Formula & Space group & Case & experiment & Functional & Result \\
\hline
ReWTi$_2$C$_4$ & P-6m2, no. 187 & spin-restricted & - & r2SCAN meta-GGA & D$_{calc}$ 10.65 g/cm³; cohesive energy (E$_{coh}$) 7.36 eV atom⁻¹; N(E$_F$) 0.32 per eV per atom \\
cubic ferrous disulfide & - & - & density = 5.02 g/cm³ (pyrite, specific gravity), cohesive energy = 1152.1 kJ/mol (standard enthalpy of atomisation at 298 K) & r2SCAN meta-GGA & D$_{calc}$ 5.05 g/cm³; energy above the lowest-energy combination of other phases 11 meV/atom; cohesive energy (E$_{coh}$) 4.03 eV atom⁻¹ \\
Be$_{12}$MgC$_5$N$_2$ & I-4m2, no. 119 & - & - & r2SCAN+rVV10 & D$_{calc}$ 2.55 g/cm³; energy above the lowest-energy combination of other phases 25 meV/atom; cohesive energy (E$_{coh}$) 5.34 eV atom⁻¹ \\
V$_7$La$_{24}$BO$_{48}$ & Pm, no. 6 & - & - & HSE06 hybrid DFT & D$_{calc}$ 5.88 g/cm³; energy above the lowest-energy combination of other phases 67 meV/atom \\
Al$_4$NiBeO$_8$ & R-3m, no. 166 & - & - & r2SCAN+U & D$_{calc}$ 4.05 g/cm³; energy above the lowest-energy combination of other phases 30 meV/atom \\
Pt$_5$TiSi & Cmcm, no. 63 & - & - & r2SCAN meta-GGA & D$_{calc}$ 16.61 g/cm³; energy above the lowest-energy combination of other phases 222 meV/atom; cohesive energy (E$_{coh}$) 6.07 eV atom⁻¹; N(E$_F$) 0.35 per eV per atom \\
CrIn$_{28}$Mg$_3$N$_{32}$ & P3m1, no. 156 & - & - & r2SCAN meta-GGA & D$_{calc}$ 6.42 g/cm³; energy above the lowest-energy combination of other phases 31 meV/atom; cohesive energy (E$_{coh}$) 3.74 eV atom⁻¹ \\
CaCu11 & I41/amd & - & - & r2SCAN meta-GGA & D$_{calc}$ 7.72 g/cm³; energy above the lowest-energy combination of other phases 23 meV/atom; cohesive energy (E$_{coh}$) 3.78 eV atom⁻¹; N(E$_F$) 0.30 per eV per atom \\